Calculated properties

According to PBEsol, ordered Ga1.25Al0.75NAs (space group R3m, rhombohedral) has a computed E_g of 0.00 eV.
According to r²SCAN, Cr4Co2CAs (space group P-3m1, trigonal) has a lowest optical-branch frequency at the BZ center (negative for an imaginary mode) of 64.23 1/cm.
According to AM05, Ca2In3Cu2 (space group C2/m) (remark: doubtful: it includes the strain energy of another functional's geometry) has a ΔH_f of -0.24 eV per atom.
At the vdW-DF-cx level, FeRh2Al3 (space group P4/mmm) (remark: doubtful: it includes the strain energy of another functional's geometry) shows a ΔH_f of -0.83 eV per atom.
At the r²SCAN level, Co3PtCu4 (space group P2/m, monoclinic) (+1.6% isotropic strain within the (001) plane) shows a length of lattice vector a of 5.368 Å, a b of 2.663 Å, a c-axis lattice parameter of 6.740 Å, a density ρ of 10.79 g/cc, a mean NN distance of 2.483 Å and a shortest center-to-vertex distance in the Pt coordination polyhedron of 2.575 Å.
At the r²SCAN level, AgSbO2 (space group R-3m) shows an atomic volume of 15.5 Å³ per atom.
According to r²SCAN, antiperovskite Ca3SnO (space group Pm-3m, cubic) (+1.5% [111] uniaxial strain, lateral dimensions fixed) has a strain energy of 1.853 meV per atom and a σ (uniaxial, tension positive) of 1.941 GPa.
At the HSE06 level, NiAuAgSn2 (space group P3m1, trigonal) (keeping the PdAuAgSn2 lattice) shows a computed E_g of 0.00 eV.